Calculated properties

Q: What does transition-state theory on rev-vdW-DF2//r2SCAN+rVV10 give for tetrakis(tert-butoxo)hafnium adsorbed on a full inhibitor layer of (dimethylamino)trimethylsilane (bound by SiMe3(NMe2) + H* → SiC3H9* + C2H7N; 2.8 per nm²) on amorphous SiO2 with 4.1 OH per nm² (1.45 nm² cell, gas at 10 Pa) (remark: not checked against measurements; one patch of a glass that a learned potential made; the slab has a lower form; with estimated vibrations)?
A: The base-10 logarithm of the equilibrium fractional coverage of the intact adsorbate at 250 °C, without reactions is -10.7.

Task: estimate the transition-state theory on optB88-vdW//r2SCAN+rVV10 result for MoCl5 adsorbed on non-crystalline Si3N4 with areal densities of 4.3 F and 4.3 NH per square nanometre (1.16 nm² cell, gas at 10 Pa) (remark: not checked against measurements; one patch of a glass that a learned potential made; the slab has a lower form).
Answer: base-10 logarithm of the equilibrium fractional coverage of the intact adsorbate at 250 °C, without reactions -4.7

Q: What does transition-state theory on optB88-vdW//r2SCAN+rVV10 give for (ethylcyclopentadienyl)(pyrrolyl)ruthenium adsorbed on a full inhibitor layer of butanethiol (bound by BuSH → C4H9S* + ½ H2; 5.7 per nm²) on bare Ru(0001) (1.57 nm² cell, gas at 10 Pa) (remark: not checked against measurements; with estimated vibrations)?
A: The base-10 logarithm of the equilibrium fractional coverage of the intact adsorbate at 250 °C, without reactions is -8.3.

Q: What does transition-state theory on rev-vdW-DF2//r2SCAN+rVV10 give for MoO2Cl2 adsorbed on a full inhibitor layer of hexamethyldisilazane (bound by SiMe3(NHSiMe3) + H* → SiC3H9* + SiC3H11N; 2.7 per nm²) on OH-terminated amorphous Al2O3 (7.2 OH nm⁻²) (1.11 nm² cell, gas at 10 Pa) (remark: not checked against measurements; one patch of a glass that a learned potential made; the slab has a lower form; with estimated vibrations)?
A: The base-10 logarithm of the equilibrium fractional coverage of the intact adsorbate at 400 °C, without reactions is -11.4.

Q: What does transition-state theory on r2SCAN+rVV10 give for tetrakis(dimethylamido)hafnium adsorbed on a full inhibitor layer of benzotriazole (bound by benzotriazole → C6H5N3*; 2.0 per nm²) on bare W(110) (1.48 nm² cell, gas at 10 Pa) (remark: not checked against measurements; with estimated vibrations)?
A: The base-10 logarithm of the equilibrium fractional coverage of the intact adsorbate at 250 °C, without reactions is -5.3.

Q: What does transition-state theory on rev-vdW-DF2//r2SCAN+rVV10 give for tetrakis(dimethylamido)zirconium adsorbed on a full inhibitor layer of aniline (bound by aniline → C6H6N* + ½ H2; 4.5 per nm²) on pristine TiN(100) (1.78 nm² cell, gas at 10 Pa) (remark: not checked against measurements; its electronic state is in doubt; with estimated vibrations)?
A: The base-10 logarithm of the equilibrium fractional coverage of the intact adsorbate at 250 °C, without reactions is -10.3.

Task: estimate the transition-state theory on r2SCAN+rVV10 result for methanesulfonic acid adsorbed on bare Mo(110) (1.12 nm² cell, gas at 10 Pa) (remark: a lower, reacted state exists).
Answer: base-10 logarithm of the equilibrium fractional coverage of the intact adsorbate at 250 °C, without reactions -1.6

Task: estimate the transition-state theory on HSE06-D3(BJ)//r2SCAN+rVV10 result for tricarbonyl(trimethylenemethane)ruthenium adsorbed on a full inhibitor layer of acetylacetone (enol) (bound by Hacac + OH* → C5H7O2* + H2O; 3.3 per nm²) on amorphous HfO2 with 6.7 OH per nm² (1.19 nm² cell, gas at 10 Pa) (remark: not checked against measurements; one patch of a glass that a learned potential made; with estimated vibrations).
Answer: base-10 logarithm of the equilibrium fractional coverage of the intact adsorbate at 250 °C, without reactions -8.9